First-principles data

As measured, Al0.5In0.5N (alloy, wurtzite, P63mc) has an optical gap of 2.56 eV (film, sputtered on sapphire, degenerate n-type 10^20-10^21 cm-3, Burstein-Moss shifted). With DFT (r2SCAN), we obtain for Pb substituting for In in InAlN2 (I-42d) (1 in 8) (remark: doubtful) a calculated largest energy gap near the Fermi level of 1.159 eV.